First-principles data

| Formula | System | Method | Remark | Energy of the segregated solute minus that of the solute on an interstitial site in bulk Cu [eV] |
|---|---|---|---|---|
| H segregated at the Σ9 (221)[1-10] symmetric tilt grain boundary in fcc Cu | lowest-energy interstitial site, one solute atom per 0.77 nm² | r2SCAN meta-GGA | this method missed its lab check | -0.20 |